Crystal; Case; Method; Remark; TS energy vs. isolated neutral passivated site + H2(g) [eV]
near-interface Ga dangling bond with three N back-bonds at SiO2 on both polar faces of Al0.25Ga0.75N; 0.6 Å into the Al0.25Ga0.75N from interface 1, the metal face, (0001), of Al0.25Ga0.75N against SiO2, total charge 0, reaction: Ga-H + H′2 → Ga-H′ + HH′; RPBE; "one path at one site in one model; more than one step, with one saddle converged; not checked against measurements"; 1.09